First-principles data

Formula	Functional	Result
interface of In0.125Al0.5625Ga0.3125N with GaN grown on GaN(0001)	HSE06 + SOC	band offset CBM(second layer) − CBM(first layer) -0.241 eV; calculated band gap of the first layer 3.78 eV; calculated band gap of the second layer 3.22 eV
interface of HgxMg1−xTe (x = 0.6875) with CdxMg1−xTe (x = 0.25) grown on CdTe(110)	HSE06 + SOC	band offset CBM(second layer) − CBM(first layer) 1.25 eV; band offset VBM(first layer) − VBM(second layer) 0.627 eV; calculated band gap of the first layer 0.521 eV; calculated band gap of the second layer 2.40 eV
interface of In0.125Al0.875As0.3125Sb0.6875 with InAs0.8125P0.125Sb0.0625 grown on GaP0.0625Sb0.9375(110)	HSE06 + SOC	band offset CBM(second layer) − CBM(first layer) -1.26 eV; band offset VBM(first layer) − VBM(second layer) 0.0929 eV; calculated band gap of the first layer 1.49 eV; calculated band gap of the second layer 0.322 eV
interface of β-(AlxGa1−x)2O3 (x = 0.375) with β-Al0.5In0.25Ga1.25O3 grown on β-Al0.5In0.25Ga1.25O3(−201)	a dielectric-dependent hybrid + SOC	band offset CBM(second layer) − CBM(first layer) -0.243 eV; calculated band gap of the first layer 5.62 eV; calculated band gap of the second layer 5.13 eV